First-principles data

Formula & Space group & System & Theory & Result \\
\hline
intermetallic MnSn$_{2}$ & I4/mcm & - & r2SCAN & calculated density 7.68 g/cm^3; energy above the lowest-energy combination of other phases 49 meV per atom; atomisation energy per atom 3.23 eV atom⁻¹; density of states at the Fermi level 0.36 per eV per atom \\
NbVS$_{3}$ (niobium vanadium sulfide) & P6$_{3}$22 & - & r2SCAN+rVV10 & calculated density 4.58 g/cm^3; energy above the lowest-energy combination of other phases 34 meV per atom; atomisation energy per atom 5.53 eV atom⁻¹ \\
Ge$_{3}$Sb$_{4}$ & P-43m & - & r2SCAN+D4 & calculated density 5.74 g/cm^3; energy above the lowest-energy combination of other phases 123 meV per atom; density of states at the Fermi level 0.10 per eV per atom \\
intermetallic Ir$_{3}$Cu$_{5}$ & P4/nmm & - & r2SCAN & calculated density 14.78 g/cm^3; energy above the lowest-energy combination of other phases 19 meV per atom; atomisation energy per atom 5.09 eV atom⁻¹; density of states at the Fermi level 0.51 per eV per atom \\
TiNbCrMnNi & P1 & - & r2SCAN & calculated density 7.08 g/cm^3; energy above the lowest-energy combination of other phases 72 meV per atom; atomisation energy per atom 4.60 eV atom⁻¹; density of states at the Fermi level 0.78 per eV per atom \\
InNb6Te3Se5 & P-6 & - & r2SCAN & calculated density 7.33 g/cm^3; energy above the lowest-energy combination of other phases 21 meV per atom; atomisation energy per atom 4.81 eV atom⁻¹; density of states at the Fermi level 0.28 per eV per atom \\
AlMo$_{4}$N$_{5}$ (aluminum molybdenum nitride) & P6$_{3}$mc & - & r2SCAN & calculated density 8.24 g/cm^3; energy above the lowest-energy combination of other phases 94 meV per atom; atomisation energy per atom 5.67 eV atom⁻¹; density of states at the Fermi level 0.32 per eV per atom \\
NiRh3Al4 & I4/mmm & - & r2SCAN & calculated density 7.64 g/cm^3; energy above the lowest-energy combination of other phases 34 meV per atom; atomisation energy per atom 5.43 eV atom⁻¹; density of states at the Fermi level 0.34 per eV per atom \\
LaWO$_{5}$ (lanthanum tungsten oxide) & Cmmm & - & r2SCAN+rVV10 & calculated density 7.61 g/cm^3; energy above the lowest-energy combination of other phases 224 meV per atom; atomisation energy per atom 6.48 eV atom⁻¹ \\
GeNbO4 & Pna21 & no spin & r2SCAN & calculated density 5.38 g/cm^3; atomisation energy per atom 5.91 eV atom⁻¹ \\
In$_{2}$RuO$_{6}$ (indium ruthenium oxide) & I-42m & - & r2SCAN & calculated density 6.15 g/cm^3; energy above the lowest-energy combination of other phases 215 meV per atom; atomisation energy per atom 4.34 eV atom⁻¹; density of states at the Fermi level 0.02 per eV per atom \\
MgVO$_{2}$ (magnesium vanadium oxide) & R-3m & - & r2SCAN & calculated density 4.67 g/cm^3; energy above the lowest-energy combination of other phases 17 meV per atom; atomisation energy per atom 5.62 eV atom⁻¹ \\
Ni$_{2}$MoSe$_{5}$ (nickel molybdenum selenide) & P3m1 & - & r2SCAN+rVV10 & calculated density 6.63 g/cm^3; energy above the lowest-energy combination of other phases 58 meV per atom; atomisation energy per atom 4.12 eV atom⁻¹; density of states at the Fermi level 0.38 per eV per atom \\
intermetallic Sc$_{2}$FeRh & Fm-3m & - & r2SCAN & calculated density 6.19 g/cm^3; energy above the lowest-energy combination of other phases 150 meV per atom; atomisation energy per atom 5.00 eV atom⁻¹ \\
SnGe$_{5}$Si & P-1 & - & r2SCAN & calculated density 5.06 g/cm^3; energy above the lowest-energy combination of other phases 31 meV per atom; atomisation energy per atom 3.87 eV atom⁻¹ \\
tetragonal FeCuSrO3 & P4/nmm, tetragonal & - & r2SCAN+U & calculated density 5.38 g/cm^3 \\
SrCaThPo4 & P2/m & - & r2SCAN & calculated density 6.75 g/cm^3; energy above the lowest-energy combination of other phases 8 meV per atom; atomisation energy per atom 4.07 eV atom⁻¹ \\
Mg2Ga2O5 & C2/m & - & r2SCAN & calculated density 4.99 g/cm^3; energy above the lowest-energy combination of other phases 32 meV per atom \\
Ti$_{8}$Cu$_{3}$Te (titanium copper telluride) & C2/m & - & optB86b-vdW & calculated density 6.07 g/cm^3; density of states at the Fermi level 0.80 per eV per atom \\
YTi$_{4}$N$_{5}$ (yttrium titanium nitride) & P-1 & - & r2SCAN & calculated density 5.57 g/cm^3; energy above the lowest-energy combination of other phases 101 meV per atom; atomisation energy per atom 6.53 eV atom⁻¹; density of states at the Fermi level 0.37 per eV per atom \\
Cu$_{3}$IrO$_{5}$ (copper iridium oxide) & P2$_{1}$/c & - & r2SCAN & calculated density 8.25 g/cm^3; energy above the lowest-energy combination of other phases 117 meV per atom; atomisation energy per atom 4.38 eV atom⁻¹ \\
ScFe3Al2 & C2/m & - & r2SCAN & calculated density 5.24 g/cm^3; energy above the lowest-energy combination of other phases 180 meV per atom; atomisation energy per atom 4.32 eV atom⁻¹; density of states at the Fermi level 0.57 per eV per atom \\
BaCoInO4 & C2/c & - & r2SCAN+U & calculated density 6.26 g/cm^3 \\
TiTe (titanium telluride) & Pnma & - & r2SCAN+rVV10 & calculated density 6.64 g/cm^3; energy above the lowest-energy combination of other phases 30 meV per atom; atomisation energy per atom 4.51 eV atom⁻¹; density of states at the Fermi level 0.53 per eV per atom \\
Cu$_{2}$OF$_{2}$ & C2/c & - & r2SCAN+rVV10 & calculated density 5.50 g/cm^3; energy above the lowest-energy combination of other phases -7 meV per atom; atomisation energy per atom 4.02 eV atom⁻¹ \\
ordered HfTe$_{0.5}$Se$_{0.5}$ & P-6m2 & - & r2SCAN & calculated density 10.97 g/cm^3; energy above the lowest-energy combination of other phases 51 meV per atom; atomisation energy per atom 5.40 eV atom⁻¹; density of states at the Fermi level 0.08 per eV per atom \\
Sr3N2 & R-3c & - & r2SCAN & calculated density 4.29 g/cm^3; energy above the lowest-energy combination of other phases 37 meV per atom; atomisation energy per atom 3.64 eV atom⁻¹ \\
BaY$_{2}$SnSe$_{6}$ (barium yttrium tin selenide) & Pnnm & - & r2SCAN & calculated density 5.20 g/cm^3; energy above the lowest-energy combination of other phases 139 meV per atom; atomisation energy per atom 4.48 eV atom⁻¹ \\
CuInZrTe$_{4}$ (copper indium zirconium telluride) & Cm & - & r2SCAN+rVV10 & calculated density 6.14 g/cm^3; energy above the lowest-energy combination of other phases 28 meV per atom; atomisation energy per atom 3.87 eV atom⁻¹; density of states at the Fermi level 0.10 per eV per atom \\
triclinic CsRuO6Cl & P-1, triclinic & - & r2SCAN & calculated density 2.68 g/cm^3; energy above the lowest-energy combination of other phases 49 meV per atom; atomisation energy per atom 3.68 eV atom⁻¹ \\
BiGa3O6 & C2/c & - & r2SCAN+rVV10 & calculated density 7.15 g/cm^3; energy above the lowest-energy combination of other phases 37 meV per atom; atomisation energy per atom 4.80 eV atom⁻¹ \\
Sc$_{4}$B$_{3}$Bi & Cm & - & r2SCAN & calculated density 5.21 g/cm^3; energy above the lowest-energy combination of other phases 55 meV per atom; atomisation energy per atom 5.32 eV atom⁻¹; density of states at the Fermi level 0.43 per eV per atom \\